Simulation summary

crystal & case & functional & remark & result \\
\hline
amorphous Al2O3 film surface with an areal OH density of 7.2/nm² & HfCl4 adsorbed on a full inhibitor layer of ethanol (bound by EtOH + OH* → C2H5O* + H2O; 5.4 per nm²), less one molecule per cell,, in-plane cell area 1.11 nm², pressure of the gas 10 Pa & transition-state theory on rev-vdW-DF2//r²SCAN+rVV10 & not checked against measurements; one patch of a glass that a learned potential made; the slab has a lower form; with estimated vibrations & common logarithm of the fraction of sites occupied by the intact molecule at equilibrium at 250 °C, disregarding reactions -1.5 \\
a-Si3N4 with 4.3 NH2/nm² and 4.3 NH/nm² & tris(acetylacetonato)ruthenium adsorbed on a full inhibitor layer of acetic acid (bound by AcOH + NH2* → C2H3O2* + NH3; 4.3 per nm²), in-plane cell area 1.16 nm², pressure of the gas 10 Pa & transition-state theory on rev-vdW-DF2//r²SCAN+rVV10 & not checked against measurements; crowded by its periodic images; one patch of a glass that a learned potential made; the slab has a lower form; with estimated vibrations & common logarithm of the fraction of sites occupied by the intact molecule at equilibrium at 250 °C, disregarding reactions -7.9 \\
amorphous SiO2 with 4.1 OH per nm² & tricarbonyl(trimethylenemethane)ruthenium adsorbed on a full inhibitor layer of 1,2,4-triazole (bound by triazole + OH* → C2H2N3* + H2O; 3.4 per nm²), less one molecule per cell,, 1.45 nm² cell, gas at 10 Pa & transition-state theory on optB88-vdW//r²SCAN+rVV10 & not checked against measurements; one patch of a glass that a learned potential made; the slab has a lower form; with estimated vibrations & common logarithm of the fraction of sites occupied by the intact molecule at equilibrium at 250 °C, disregarding reactions -6.3 \\
clean W(110) surface & WOCl4 adsorbed on a full inhibitor layer of butanethiol (bound by BuSH → C4H9* + S* + ½ H2; 2.7 per nm²), less one molecule per cell,, in-plane cell area 1.48 nm², pressure of the gas 10 Pa & transition-state theory on rev-vdW-DF2//r²SCAN+rVV10 & not checked against measurements; with estimated vibrations & common logarithm of the fraction of sites occupied by the intact molecule at equilibrium at 400 °C, disregarding reactions 0.0 \\
bare Ru(0001) & HfI4 adsorbed on a full inhibitor layer of aniline (bound by aniline → C6H6N* + ½ H2; 1.9 per nm²), 1.57 nm² cell, gas at 10 Pa & transition-state theory on rev-vdW-DF2//r²SCAN+rVV10 & not checked against measurements; with estimated vibrations & common logarithm of the fraction of sites occupied by the intact molecule at equilibrium at 250 °C, disregarding reactions -0.1 \\
TiN(100) (clean surface) & RuO4 adsorbed on a full inhibitor layer of 1,3-dimethylimidazol-2-ylidene (bound by IMe → C5H7N2* + ½ H2; 3.4 per nm²), less one molecule per cell,, in-plane cell area 1.78 nm², pressure of the gas 10 Pa & transition-state theory on r²SCAN+rVV10 & not checked against measurements; its electronic state is in doubt; with estimated vibrations & common logarithm of the fraction of sites occupied by the intact molecule at equilibrium at 250 °C, disregarding reactions 0.0 \\
hydroxylated monoclinic ZrO2 (-111) surface with a bridging OH density of 4.5 nm⁻² & tetrakis(dimethylamido)hafnium adsorbed on a full inhibitor layer of aniline (bound by aniline + OH* → C6H6N* + H2O; 2.3 per nm²), less one molecule per cell,, in-plane cell area 1.33 nm², pressure of the gas 10 Pa & transition-state theory on ωB97M-V//r²SCAN+rVV10 & not checked against measurements; with estimated vibrations & common logarithm of the fraction of sites occupied by the intact molecule at equilibrium at 250 °C, disregarding reactions -3.8 \\
amorphous HfO2 film surface with an areal OH density of 6.7/nm² & HfI4 adsorbed on a full inhibitor layer of aniline (bound by aniline + OH* → C6H6N* + H2O; 4.2 per nm²), in-plane cell area 1.19 nm², pressure of the gas 10 Pa & transition-state theory on optB88-vdW//r²SCAN+rVV10 & not checked against measurements; one patch of a glass that a learned potential made; with estimated vibrations & common logarithm of the fraction of sites occupied by the intact molecule at equilibrium at 250 °C, disregarding reactions -7.9 \\